DFT results

Hf4NbWAl6 (C2/m, No. 12) by PET-OMat-S (machine-learned potential) => lowest optical phonon frequency at Γ (imaginary shown as negative) 35.20 cm⁻¹
Cu3Au-type AuAg3 by EAM (force field) => lowest optical phonon frequency at Γ (imaginary shown as negative) 98.61 cm⁻¹
β1-Cu3Al, +2% [001] uniaxial strain, lateral dimensions fixed by r2SCAN => lowest optical phonon frequency at Γ (imaginary shown as negative) 154.4 cm⁻¹
KAlGe (P-6m2, No. 187) by MACE-MPA-0 (machine-learned potential) => lowest optical phonon frequency at Γ (imaginary shown as negative) 81.72 cm⁻¹
L12 Pt3Ag, under uniaxial strain of -1% in the [110] direction by EAM (force field) => lowest optical phonon frequency at Γ (imaginary shown as negative) 101.6 cm⁻¹
GeSi6C (R3m, No. 160), pressurized to 15 GPa by SevenNet-0 (machine-learned potential) => lowest optical phonon frequency at Γ (imaginary shown as negative) 67.36 cm⁻¹
BaPdH6 (R-3m, No. 166) by r2SCAN => lowest optical phonon frequency at Γ (imaginary shown as negative) 80.41 cm⁻¹
La3Y3Bi3Te2Se (Cm, No. 8) by PET-MAD-S 1.6 (machine-learned potential) => lowest optical phonon frequency at Γ (imaginary shown as negative) 41.76 cm⁻¹
V2Ru3Cu (P4/mmm, No. 123) by HSE06 => lowest optical phonon frequency at Γ (imaginary shown as negative) 113.2 cm⁻¹
AgGaSiSe4 (I-4, No. 82), keeping the AgInSiSe4 lattice by r2SCAN => lowest optical phonon frequency at Γ (imaginary shown as negative) 48.95 cm⁻¹, mean clamped-ion dielectric constant 6.694, polarization-averaged long-wavelength refractive index 2.587, ne − no 0.045
Al3NPAs (Imm2, No. 44), under uniaxial strain of -1% in the [010] direction by r2SCAN => lowest optical phonon frequency at Γ (imaginary shown as negative) 112.2 cm⁻¹, lattice thermal conductivity at 300 K, averaged over x, y and z 26.51 W/mK, orientation-averaged phonon thermal conductivity at 300 K for isotopically pure material 26.52 W/mK
MnRh2Al3 (P4/mmm), on the lattice of MnCo2Al3 by HSE06 (remark: doubtful) => lowest optical phonon frequency at Γ (imaginary shown as negative) 122.2 cm⁻¹